With DFT (r2SCAN), we obtain for an O atom (bonded to 2 In, 1 Ga and 1 Zn; 3.31 Å from the defect) at an O vacancy (charge +2; the missing O was bonded to 2 Ga and 1 Zn; nearest metals Ga at 1.9 Å, Zn at 2.1 Å, Ga at 2.6 Å, Ga at 3.4 Å and Ga at 3.4 Å) in amorphous In-Ga-Zn-O (In:Ga:Zn = 1:4:1) (remark: not checked against measurements; a learned potential made the glass; includes a lasting rearrangement of the glass; without the cell's charged background, about 0.2 eV higher per unit of positive charge; with the core hole its sign may differ) an initial-state O 1s binding-energy shift (relative to its element's mean in the defect-free film) of -0.04 eV and an initial-state O 1s binding-energy shift (relative to the same atom without the defect) of -0.07 eV.

Calculations on an O atom (bonded to 3 Ga; 3.10 Å from the defect) at an O vacancy (charge +2; the missing O was bonded to 2 Ga and 2 Zn; nearest metals Ga at 2.1 Å, Ga at 2.3 Å, Zn at 2.4 Å, Zn at 2.7 Å and Ga at 3.6 Å) in amorphous Ga-Zn oxide (Ga:Zn = 2:1) with DFT (r2SCAN) (remark: not checked against measurements; a learned potential made the glass; without the cell's charged background, about 0.2 eV higher per unit of positive charge; with the core hole its sign may differ) yield an initial-state O 1s binding-energy shift (relative to its element's mean in the defect-free film) of -0.26 eV and an initial-state O 1s binding-energy shift (relative to the same atom without the defect) of 0.27 eV.

With DFT (r2SCAN), we obtain for an O atom (bonded to 3 In and 1 Ga; 3.45 Å from the defect) at interstitial H (charge +1; as a hydroxyl; nearest metals Ga at 2.4 Å, In at 2.6 Å, Ga at 2.7 Å, Ga at 2.7 Å and In at 3.2 Å) in amorphous In-Ga-Zn-O (In:Ga:Zn = 3:2:1) (remark: not checked against measurements; a learned potential made the glass; without the cell's charged background, about 0.2 eV higher per unit of positive charge; with the core hole its sign may differ) an initial-state O 1s binding-energy shift (relative to its element's mean in the defect-free film) of -0.29 eV and an initial-state O 1s binding-energy shift (relative to the same atom without the defect) of 0.34 eV.

Calculations on an O atom (bonded to 2 Ga and 1 Zn; 3.42 Å from the defect) at an O vacancy (charge 0; the missing O was bonded to 2 Ga and 1 Zn; nearest metals Ga at 1.5 Å, Ga at 1.7 Å, Zn at 2.5 Å, Ga at 3.5 Å and Ga at 3.8 Å) in amorphous Ga-Zn-O with Ga:Zn = 1:1 with DFT (r2SCAN) (remark: not checked against measurements; a learned potential made the glass; with the core hole its sign may differ) yield an initial-state O 1s binding-energy shift (relative to its element's mean in the defect-free film) of 0.06 eV and an initial-state O 1s binding-energy shift (relative to the same atom without the defect) of 0.11 eV.